Li2HfI6 in R3
functional: r2SCAN+rVV10
ΔHf: -1.18 eV/atom

BaAgGe in No. 155
functional: DFT (r2SCAN)
ΔHf: -0.45 eV/atom

MnFe5N2 in No. 5
functional: DFT (r2SCAN)
ΔHf: -0.06 eV/atom

MgFe3O2(PO4)2 in No. 14
functional: r2SCAN+U
ΔHf: -2.29 eV/atom

Cs2InGaF6 in No. 225
functional: DFT (r2SCAN)
ΔHf: -2.79 eV/atom

Cs2AuBr in No. 225
functional: DFT (PBE)
ΔHf: -1.03 eV/atom

Rb2PdSe2S4 in No. 84
functional: DFT (PBEsol)
ΔHf: -0.54 eV/atom

Mn3FeCo4P4 in No. 6
functional: DFT (PBE)
ΔHf: -0.61 eV/atom

MgZnGa in No. 129
functional: DFT (r2SCAN)
ΔHf: -0.13 eV/atom

Fe3Pt in No. 127
functional: DFT (r2SCAN)
ΔHf: -0.17 eV/atom

Ba3Ir(CN)3 in No. 174
functional: DFT (r2SCAN)
ΔHf: -0.57 eV/atom

CsLiMn2Sb2 in No. 107
functional: r2SCAN+rVV10
ΔHf: -0.50 eV/atom

Li2ZnSi4 in No. 82
functional: DFT (r2SCAN)
ΔHf: -0.11 eV/atom

K2RuO3 in No. 63
functional: DFT (r2SCAN)
ΔHf: -1.36 eV/atom

V2OsBe in No. 40
functional: DFT (r2SCAN)
ΔHf: -0.31 eV/atom

K2SrP4O12 in I-4
functional: DFT (r2SCAN)
ΔHf: -2.60 eV/atom